DFT results

Q: What does r²SCAN give for NaTaF$_{6}$ (No. 132) (+2.25% shear strain between [001] and [110]) (remark: doubtful)?
A: The m$_{e}$* is 6.40 m0.

Task: estimate the TASK result for CsTaSb$_{2}$O$_{8}$ (No. 12).
Answer: m$_{e}$* 0.88 m0

Task: estimate the PBEsol result for CdSnZn$_{2}$Te$_{4}$ (No. 82) (remark: doubtful: the gap is so narrow that the bands may be inverted).
Answer: m$_{e}$* 0.23 m0

Q: What does rVV10 give for C$_{18}$H$_{10}$Cl$_{2}$O$_{2}$S$_{2}$ (No. 2) (remark: doubtful)?
A: The m$_{e}$* is 5.05 m0.

Task: estimate the rev-vdW-DF2 result for GeP2O6F2 (P-3) (on the lattice of TiP2O6F2).
Answer: m$_{e}$* 0.84 m0

Task: estimate the r2SCAN+D3(BJ) result for C$_{5}$H$_{8}$Te$_{3}$ (No. 15).
Answer: m$_{e}$* 0.93 m0

Task: estimate the HSE06 result for Lu$_{3}$Cu$_{3}$SeS$_{5}$ (No. 157) (+1.5% shear strain between [1-100] and [11-20]) (remark: doubtful).
Answer: m$_{e}$* 0.74 m0

Task: estimate the LAK result for CaSiN$_{2}$ (No. 122).
Answer: m$_{e}$* 1.38 m0

Task: estimate the HSE12s result for Mn$_{2}$GeSe$_{4}$ (No. 121) (-2.4% uniaxial strain along [001]).
Answer: m$_{e}$* 0.58 m0

Task: estimate the PBEsol result for In2Al3AsSb4 (Cm).
Answer: m$_{e}$* 0.05 m0

Task: estimate the r2SCAN+rVV10 result for C3H6N8O6 (P-1) (at 2 GPa).
Answer: m$_{e}$* 5.70 m0

Task: estimate the LDA result for tetragonal rutile SnO$_{2}$.
Answer: m$_{e}$* 0.18 m0
In experiments on SnO2 (P42/mnm), the electron mass is 0.3 m_e (density-of-states).

Q: What does r²SCAN give for Ca$_{2}$GeP$_{2}$ (No. 36)?
A: The m$_{e}$* is 0.31 m0.

Q: What does HSE06 give for KFeAlH6 (P312)?
A: The m$_{e}$* is 1.49 m0.

Task: estimate the r²SCAN result for K$_{3}$Mg$_{2}$F$_{7}$ (No. 139) (-2% biaxial strain in the (001) plane).
Answer: m$_{e}$* 0.62 m0

Task: estimate the PBEsol result for Rb2KNbO4 (I-42m).
Answer: m$_{e}$* 0.60 m0

Q: What does PBEsol give for RbCaSbCl$_{6}$ (No. 149)?
A: The m$_{e}$* is 1.17 m0.

Q: What does LDA give for NaMgSb (P4/nmm) (+2% uniaxial strain along [110])?
A: The m$_{e}$* is 0.39 m0.

Task: estimate the PBEsol result for K$_{2}$SrTa$_{2}$O$_{7}$ (No. 139) (-2% uniaxial strain along [110]).
Answer: m$_{e}$* 0.42 m0

Task: estimate the rev-vdW-DF2 result for PbS (P63mc) (remark: doubtful: the gap is so narrow that the bands may be inverted).
Answer: m$_{e}$* 0.15 m0
Measurements on PbS (halite, Fm-3m) find an electron mass of 0.16 m_e (density-of-states).

Q: What does PBEsol give for LiNbO3-type ZnSnO$_{3}$ (No. 161) (+1.5% biaxial strain in the (11-20) plane)?
A: The m$_{e}$* is 0.18 m0.

Q: What does PBEsol give for Ba$_{3}$In$_{2}$O$_{5}$Se (No. 123)?
A: The m$_{e}$* is 0.16 m0.

Q: What does r²SCAN give for SnH$_{7}$N$_{3}$O$_{3}$ (No. 14) (remark: doubtful)?
A: The m$_{e}$* is 4.17 m0.

Q: What does GLLB-SC give for In$_{2}$Ga$_{4}$TeS$_{3}$Se$_{2}$ (No. 8)?
A: The m$_{e}$* is 0.30 m0.